Calculated properties

τ4-Al3FeSi2 [Pbcn, no. 60] by r2SCAN → ρλ along the worst axis 38.4 ×10⁻¹⁶ Ω m²
Lu2Se3 [Fddd] by r2SCAN+SOC → valence-band spin-orbit splitting ΔSO 0.46 eV, magnitude of the valence-band spin splitting 0.00 meV, α (VB spin splitting) 0.00 eV Å, conduction-band spin splitting Δc 0.00 meV, spin-splitting parameter α of the conduction band 0.00 eV Å
Mg2FeH6 [Fm-3m] by r2SCAN → B/G ratio 1.27, longitudinal elastic wave velocity (vl) 7.82 km/s, shear wave velocity 4.85 km/s, Debye-averaged speed of sound 5.34 km/s, Debye temperature 826 K, minimum lattice thermal conductivity κ_min 2.6 W/m·K
monoclinic CaZrP2O8 [C2/m, no. 12] by r2SCAN → electron DOS mass mde 2.0 m_0, Nc at room temperature 7.3e+19 cm⁻³, energy separation to the next conduction band 0.46 eV, effective mass (holes) 4.4 m_0, density-of-states mass md* for holes 11 m_0, effective density of states for holes at room temperature 8.7e+20 cm⁻³
orthorhombic MnVP2 [Pmc21, no. 26] by r2SCAN → logarithmic volume derivative of the magnetic moment 2.12, hydrostatic bulk modulus 76.1 GPa
monoclinic TlCdO5As [C2/c, no. 15] by r2SCAN+SOC → magnitude of the valence-band spin splitting 0.00 meV, α (VB spin splitting) 0.00 eV Å, conduction-band spin splitting Δc 0.00 meV, spin-splitting parameter α of the conduction band 0.00 eV Å
rhombohedral TlCdN3O6 [R3, no. 146] by r2SCAN shifted to the HSE06 gap → refractive index at 589 nm (E ⊥ c) 1.87, n (E ∥ c, λ = 589 nm) 1.88
L12 CuNi3 by r2SCAN → DOS at the Fermi level 0.83 per eV per atom